Simulation summary

According to DFT-PBEsol, Au$_9$MgK$_2$ in Pmm2 has a computed energy gap of 0.0 eV.

At the DFT-r2SCAN level, Zr2Ru5Ga2 in Cmcm shows a bulk modulus B$_0$ of 211 GPa.

According to r2SCAN+rVV10, CuBiPbO$_2$Se in P4/nmm has a shear modulus G of 29 GPa and a tensile modulus of 72 GPa.

According to DFT-r2SCAN, SrLi$_2$SiO$_4$ in P3$_1$21 has a magnetic moment of 0.0 μB/atom.

According to r2SCAN+rVV10, SbO2F in P21/c has a density of 5.94 g/cm³, an energy above the convex hull of competing phases of -15 meV/atom and a cohesive energy per atom of 4.14 eV atom⁻¹.

At the DFT-r2SCAN level, In$_2$Zn$_7$Te$_9$ in R3m shows a volume per atom of 29 Å³/atom.

At the DFT-r2SCAN level, the (001) surface of Ca3Lu3Ir3PtGe2Si4 in Cm shows a surface energy σ of 0.9 J/m2.

At the DFT-r2SCAN level, the (100) facet of ZnIrMo$_3$ in Cmmm (remark: on (100), nearest to Ir) shows a r2SCAN dissociative adsorption energy of CH$_4$ (adjacent fragments) of 0.42 eV.

At the DFT-r2SCAN level, Al$_{12}$C$_3$N$_8$ in R3m shows a magnetic moment of 0.0 μB/atom.

At the DFT-r2SCAN level, Cu$_7$Pt$_{19}$Pd$_6$ in R32 shows a magnetic moment of 0.0 μB/atom.

At the r2SCAN+rVV10 level, Sn$_2$HfF$_8$ in C2/m shows a volume per atom of 17 Å³/atom.

According to DFT-r2SCAN, Al$_8$Y$_3$Tb in R3m has a shear modulus G of 68 GPa and a tensile modulus of 162 GPa.

According to r2SCAN+rVV10, Cd$_3$HgS$_4$ in P$\bar{4}$3m has a shear modulus G of 15 GPa and a tensile modulus of 42 GPa.

According to DFT-r2SCAN, CuBS$_2$ in Pna2$_1$ has a volume per atom of 14 Å³/atom.

At the DFT-r2SCAN level, Nb$_4$ThBaSi$_4$C$_2$ in P4/mmm shows a shear modulus G of 89 GPa and a tensile modulus of 219 GPa.

According to DFT-r2SCAN, W$_6$KTe$_8$ in R$\bar{3}$ has a density of 8.98 g/cm³, an energy above the convex hull of competing phases of 73 meV/atom, a cohesive energy per atom of 4.63 eV atom⁻¹ and a density of states at the Fermi energy of 0.35 per eV per atom.

According to DFT-r2SCAN, Ti4Au6N3 in R-3m has a density of 13.08 g/cm³, an energy above the convex hull of competing phases of 23 meV/atom, a cohesive energy per atom of 5.12 eV atom⁻¹ and a density of states at the Fermi energy of 0.40 per eV per atom.

At the DFT-HSE06 level, HgBiO$_2$Cl in C2/c shows a computed direct band gap of 3.31 eV.

According to r2SCAN+rVV10, Bi$_3$SrBa$_6$KTe$_3$ in R3 has a shear modulus G of 16 GPa and a tensile modulus of 41 GPa.

According to DFT-r2SCAN, Cu$_4$Te$_2$BrCl in I$\bar{4}$2m has a bulk modulus B$_0$ of 49 GPa.

At the DFT-r2SCAN level, CoFeP in Pnma shows an E$_{form}$ of -0.4 eV atom⁻¹.

According to DFT-HSE06, zinc metaborate (ZnB2O4) in C2/c has a computed energy gap of 6.5 eV.

According to DFT-r2SCAN, KBaB6Se in C2221 has an E$_{form}$ of -0.7 eV atom⁻¹.

At the DFT-r2SCAN level, the (010) facet of Co$_2$FeSi$_3$ in Cmmm shows a work function φ of 5.0 eV.